First-principles data

scalar-relativistic r2SCAN predicts that an isolated pair of neutral C and F atoms (lowest electronic state found, positive if the F end is positive) has a dipole moment μ at an interatomic distance of 0.25 Å of -0.99 D, a dipole moment μ at an interatomic distance of 0.3 Å of -1.11 D, a dipole moment μ at an interatomic distance of 0.35 Å of -2.70 D, a dipole moment μ at an interatomic distance of 0.4 Å of -2.73 D, a dipole moment μ at an interatomic distance of 0.45 Å of -3.08 D and a dipole moment μ at an interatomic distance of 0.5 Å of -3.33 D.
PBE0-D3(BJ) gives gaseous Ba(OtBu)2 a dipole moment μ of 5.60 D, an energy of the highest occupied molecular orbital of -6.25 eV, a calculated ΔE<sub>HOMO</sub>-LUMO of 5.10 eV, a zero-point vibrational correction of 651.4 kJ/mol, a standard molar entropy S°_m(298 K) of 551 J/(mol K) and a calculated harmonic wavenumber of the strongest IR absorption band of 3117 cm-1.